Calculated properties

We ran PBE+D3(BJ) on BiSbSeTe2 in No. 8 and found that its E_form is -0.21 eV/atom.